Calculated properties

clean (110) surface of RuAl, surface Ru atom (bonded to H, 6 Al and 4 Ru; level with the adsorbate-free surface's top heavy atom; one of 2 alike) beside reacted SiH3Cl (split into SiH (on Ru), 2 × H (on Ru) and Cl (on Al and Ru)), coverage = 1.00/nm2
functional: PBEsol ΔSCF on r2SCAN+rVV10 geometries
remark: its lab check passed, but had no case like this; its calibration, in a metal, may not carry over; other products may be lower
Ru 3d5/2 core-level binding energy (CLBE, Fermi-level reference, aligned to one measured peak): 278.62 eV

one N atom replacing one O atom in amorphous In-Zn oxide (In:Zn atomic ratio 1:1), original O-site coordination: 1 Zn + 3 In at 1.93, 2.11, 2.13 and 2.62 Å, respectively
functional: DD-PBE0
remark: a learned potential made the glass; not checked against measurements, and a related check on crystals missed; a single hole may be bound too weakly; one site in one model
(0/+1) level's depth below the conduction band minimum: 0.93 eV
(-1/0) level's depth below the conduction band minimum: 0.89 eV
(0/+1) level relative to the valence band maximum: 1.62 eV
(-1/0) level relative to the valence band maximum: 1.66 eV

α-quartz SiO2 (P3221), antimony substituting for silicon (Sb_Si), charge 0, spin 1/2, about C1 symmetry, nucleus: O with 1 Si at 1.63 Å and 1 Sb at 1.99 Å, 1.99 Å from the atom with the most spin
functional: PBEsol on HSE06 geometries
isotropic ¹⁷O HFCC: -79.5 MHz
anisotropic ¹⁷O hyperfine coupling constant b (A∥ = a + 2b): -40.1 MHz
Voronoi spin population of the atom: 0.239 electrons

ionizing collision of an electron with a free SbF2Cl molecule producing SbFCl + F⁺ + 2e
functional: ωB97M-V//ωB97X-D3(BJ)
remark: not checked against measurements
reaction threshold energy from thermochemistry at 0 K: 22.19 eV

a-InGaZnO4 at a low density of 5.24 g/cm³, O atom (bonded to 2 In and 1 Zn at 1.90 to 2.07 Å), quenched structure 7, no defects
functional: r2SCAN with semicore states
remark: such values missed their lab check; a learned potential made the glass
¹⁷O QCC (C_Q): 3.98 MHz

a 4-layer stack of BN in Ab Bc Ab Bc stacking, sites lettered from the bottom, anions in capitals
functional: rev-vdW-DF2
remark: not checked against measurements
V_2 − V_1 (mean electrostatic potential at each layer's atoms, layers numbered from the bottom): 156.9 mV
V_3 − V_2 (mean electrostatic potential at each layer's atoms, layers numbered from the bottom): -130.2 mV
V_4 − V_3 (mean electrostatic potential at each layer's atoms, layers numbered from the bottom): 102.9 mV

bare (0001)-oriented ruthenium surface, ordered monolayer of the alkyne C6H10 (R-C≡CH → RCC* + ½ H2, R = butyl), areal density 3.97 nm⁻², 1-molecule supercell
functional: rev-vdW-DF2
number of gauche torsions along the tails, Ng: 0 per cell
mean number of surface anchoring bonds: 6 per molecule
bond length ⟨r(C_mol–Ru_surf)⟩: 2.17 Å

Ag at the Σ19 (116)[1-10] symmetric tilt grain boundary in bcc Mo, one solute atom per 0.61 nm²
functional: DFT-PBEsol
remark: only its sign in r2SCAN was checked against measurements
free-surface minus interface segregation energy per solute atom (Rice-Wang, negative = embrittling), with the most stable site on either fracture surface: -1.37 eV

a-In–Ga–Zn–O with cation ratio In:Ga:Zn = 2:1:3, O atom (bonded to 1 Ga and 3 Zn; to 1 Ga and 2 Zn without the defect; 3.55 Å from the defect) at an O vacancy (charge +2; the missing O was bonded to 1 In, 1 Ga and 2 Zn; nearest metals Zn at 1.8 Å, In at 2.1 Å, Zn at 2.5 Å, Ga at 2.7 Å and Zn at 3.1 Å)
functional: DFT-r2SCAN
remark: such values missed their lab check; a learned potential made the glass; includes a lasting rearrangement of the glass
¹⁷O QCC (C_Q): 2.47 MHz
asymmetry parameter of the nuclear quadrupole interaction: 0.41

β-Si3N4(0001) functionalized with NH2 at 6.0/nm² and NH at 6.0/nm², band of the scissor of CH2 bonded to C and Si (one mode per cell) at the reacting site after the step N-H* + Si(nPr)Cl3 → N-Si(nPr)Cl2* + HCl, lateral cell size 1.5 nm²
functional: DFT-PBEsol
remark: not checked against measurements; the product may have lower forms; rough, from few k-points
IR intensity per cell summed over both in-plane directions: 0.5 km/mol

TiO2 with a rutile-type crystal structure, (100) film strained 50% of the way to the lattice of WO2, space group Pnnm, the ideal rutile cell's axes, single domain at 0 K and fixed strain
functional: DFT (LDA)
remark: the same calculation in r2SCAN+rVV10 missed its lab check; undoped rutile TiO2 comes out much too soft
out-of-plane εr between E = −1 and +1 MV/cm: 124
induced out-of-plane polarisation at a field of 1 MV/cm: 10.93 μC cm⁻²
stored energy density U (E = 1 MV/cm, out of plane): 5.32 J/cm³

Ni/Si-terminated NiSi(111) surface dosed with Ni(tmeda)Cl2 and then SiH2I2 during thermal ALD of NiSi, doses: 10 Pa for 2 s then 100 Pa for 10 s, with 5 s purges, tmeda: tetramethylethylenediamine
functional: a mean-field microkinetic model on rev-vdW-DF2 (worse than guessing on published processes)
remark: this model missed its lab check; growth from the precursor alone may be false; the model has no sink for the precursor's carbon, so any that stays limits growth; some by-products' volatility is assumed; by-products leave only because the model's crowding weakens their binding; self-limited growth, off the film's composition; the amount may depend on the film's assumed reach
net number of Ni atoms deposited per unit area per cycle at 300 °C: 13 atoms/nm²
net number of Si atoms deposited per unit area per cycle at 300 °C: 24 atoms/nm²
net number of Ni atoms deposited per unit area per cycle at 400 °C: 14 atoms/nm²
net number of Si atoms deposited per unit area per cycle at 400 °C: 29 atoms/nm²